Calculated properties

Fe3Co2Pt3 (space group Immm) by r2SCAN -> Co-projected spin moment magnitude from a calculation with spin-orbit coupling 1.98 Bohr magnetons, Pt-projected spin moment magnitude from a calculation with spin-orbit coupling 0.40 Bohr magnetons, total spin magnetic moment with spin-orbit coupling 14.12 μB per formula unit
Ba6RhSe2Br3 (space group C2/m, No. 12) by r²SCAN+rVV10 -> saturation magnetization 0.046 T, electron spin polarisation at ε_F 36 %